Formula, Case, Theory, Remark, Result
amorphous In-Ga-Zn-O (In:Ga:Zn = 1:3:2), "Ga atom (bonded to 4 O; 3.49 Å from the defect) at an O vacancy (charge 0; the missing O was bonded to 1 In, 1 Ga and 2 Zn; nearest metals Ga at 1.4 Å, Zn at 1.4 Å, In at 2.5 Å, Zn at 2.7 Å and Zn at 3.4 Å)", LAK on r2SCAN geometries, such values missed their lab check; a learned potential made the glass, quadrupole coupling C_Q of ⁷¹Ga -12.4 MHz
a-InGaZnO₄, "Ga atom (bonded to 4 O; 3.09 Å from the defect) at interstitial H (charge -1; as H on metal; nearest metals Zn at 1.7 Å, Ga at 1.7 Å, Ga at 3.1 Å, In at 3.4 Å and In at 3.4 Å)", HSE06 on r2SCAN geometries, such values missed their lab check; a learned potential made the glass; usually not the lowest form at this charge; includes a lasting rearrangement of the glass, quadrupole coupling C_Q of ⁷¹Ga -16.3 MHz
amorphous Ga-Zn oxide (Ga:Zn = 5:1), "Ga atom (bonded to 5 O; 3.51 Å from the defect) at an O vacancy holding one H (charge +1; as H on metal; the missing O was bonded to 3 Ga; nearest metals Ga at 1.8 Å, Ga at 2.2 Å, Ga at 2.4 Å, Ga at 3.3 Å and Ga at 3.5 Å)", HSE06 on r2SCAN geometries, "such values missed their lab check; a learned potential made the glass; the sign means little, as η is near 1", quadrupole coupling C_Q of ⁷¹Ga -8.6 MHz
a-Ga₂O₃, "Ga atom (bonded to 5 O; 3.36 Å from the defect) at an O vacancy holding two H (charge 0; as two H on metals; the missing O was bonded to 4 Ga; nearest metals Ga at 1.8 Å, Ga at 2.1 Å, Ga at 2.2 Å, Ga at 2.3 Å and Ga at 3.2 Å)", r2SCAN, such values missed their lab check; a learned potential made the glass, quadrupole coupling C_Q of ⁷¹Ga -15.5 MHz; field-gradient asymmetry η 0.12
amorphous In-Ga-Zn oxide (In:Ga:Zn = 1:2:1), "Ga atom (bonded to 4 O; 2.87 Å from the defect) at an O vacancy holding one H (charge +1; as H on metal; the missing O was bonded to 1 In, 2 Ga and 1 Zn; nearest metals Zn at 1.9 Å, In at 2.0 Å, Ga at 2.4 Å, Ga at 2.9 Å and Ga at 3.2 Å)", HSE06 on r2SCAN geometries, such values missed their lab check; a learned potential made the glass; includes a lasting rearrangement of the glass, quadrupole coupling C_Q of ⁷¹Ga 18.6 MHz
amorphous In-Ga-Zn oxide (In:Ga:Zn = 4:2:3), "Ga atom (bonded to 4 O; 2.12 Å from the defect) at an O vacancy (charge +2; the missing O was bonded to 1 Ga and 2 Zn; nearest metals Zn at 2.0 Å, Ga at 2.1 Å, Zn at 2.3 Å, In at 3.5 Å and Ga at 3.6 Å)", r2SCAN, such values missed their lab check; a learned potential made the glass, quadrupole coupling C_Q of ⁷¹Ga -17.9 MHz; field-gradient asymmetry η 0.83
amorphous In-Ga oxide (In:Ga = 3:1), "Ga atom (bonded to 5 O; 3.22 Å from the defect) at an O vacancy (charge 0; the missing O was bonded to 1 In and 2 Ga; nearest metals Ga at 2.0 Å, In at 2.0 Å, Ga at 2.7 Å, Ga at 3.2 Å and In at 3.5 Å)", HSE06 on r2SCAN geometries, such values missed their lab check; a learned potential made the glass, quadrupole coupling C_Q of ⁷¹Ga 11.9 MHz